Boltzmann transport with scattering in proportion to the density of states (r2SCAN's bands fitted to HSE06's, with spin-orbit coupling) gives RbCu3Se2 (P-3m1, No. 164) (temperature: 600, bands: hse06, doping: 19) a Seebeck coefficient with 10¹⁹ electrons per cm³ at 600 K, with scattering in proportion to the density of states of -282 μV/K and a Seebeck coefficient with 10¹⁹ holes per cm³ at 600 K, with scattering in proportion to the density of states of 321 μV/K. Boltzmann transport with scattering in proportion to the density of states (r2SCAN's bands fitted to HSE06's, with spin-orbit coupling) predicts that ordered Mg0.25Hg0.25Cd0.5Te (I-42m, No. 121) (temperature: 600, bands: hse06, doping: 19) has a Seebeck coefficient with 10¹⁹ electrons per cm³ at 600 K, with scattering in proportion to the density of states of -83 μV/K and a Seebeck coefficient with 10¹⁹ holes per cm³ at 600 K, with scattering in proportion to the density of states of 317 μV/K.